{"formula": "La3Ti4O12", "sg": "Amm2, no. 38", "xc": "r2SCAN", "lattice constant a [Å]": 7.775, "cell parameter along the b axis [Å]": 7.729, "lattice parameter c [Å]": 7.837}
{"formula": "Co2FeAl", "sg": "Fm-3m", "case": "Sb substituting for Co, 1 in 16", "xc": "PBEsol", "lattice constant a [Å]": 5.697, "mean dopant-site bond length (CN = 8) [Å]": 2.606, "relative change in volume per atom [%]": 3.805}
{"formula": "geikielite (MgTiO3)", "sg": "R-3", "case": "Bi substituting for Ti, 1 in 8", "xc": "r2SCAN", "lattice constant a [Å]": 5.121, "lattice parameter c [Å]": 13.92, "mean dopant-site bond length (CN = 6) [Å]": 2.211, "relative change in volume per atom [%]": 2.967}
{"formula": "La2Rh4ZnGe3", "sg": "C222, no. 21", "case": "Sn atom occupying a Ge lattice site (4-fold site), site fraction 1/9", "xc": "r2SCAN", "lattice constant a [Å]": 6.001, "cell parameter along the b axis [Å]": 6.005, "lattice parameter c [Å]": 10.41, "mean dopant-site bond length (CN = 4) [Å]": 2.677, "relative change in volume per atom [%]": 1.333}
{"formula": "Pt3Ge2", "sg": "Cmcm, no. 63", "case": "Sc atom occupying a Pt lattice site (10-fold site), site fraction 1/18", "xc": "r2SCAN", "lattice constant a [Å]": 3.488, "cell parameter along the b axis [Å]": 12.36, "lattice parameter c [Å]": 7.602, "mean dopant-site bond length (CN = 10) [Å]": 2.812, "relative change in volume per atom [%]": 1.082}
{"formula": "open-framework Si (Si24)", "sg": "Cmcm, no. 63", "case": "substitutional Be (site 2 of 3), dopant: Be, 2.78%", "xc": "r2SCAN", "lattice constant a [Å]": 3.766, "cell parameter along the b axis [Å]": 10.73, "lattice parameter c [Å]": 12.74, "mean dopant-site bond length (CN = 4) [Å]": 2.281, "relative change in volume per atom [%]": -1.167}
{"formula": "YRhPtSi2", "sg": "P4/nmm", "xc": "r2SCAN", "lattice constant a [Å]": 4.110, "lattice parameter c [Å]": 9.905}
{"formula": "In6GaAs7", "sg": "R3m, no. 160", "xc": "r2SCAN", "lattice constant a [Å]": 4.279, "lattice parameter c [Å]": 73.35}